{"formula": "Heusler ScAu₂Al (110) surface", "case": "9.2 Å film", "xc": "r²SCAN", "density of states within about 0.2 eV of the Fermi level [states/eV per atom]": 0.456}